Calculated properties

Crystal  Symmetry  Functional  Plasma energy [eV]  Root-mean-square Fermi velocity [×10⁵ m/s]  Figure of merit ρ_0λ [×10⁻¹⁶ Ω m²]  Plasma frequency along the direction where it is lowest [eV]  max. plasma freq. [eV]  Figure of merit ρλ along the optimal transport axis [×10⁻¹⁶ Ω m²]
YRh2B2  Fddd  r²SCAN  3.89  4.60  16.0  3.03  5.05  9.82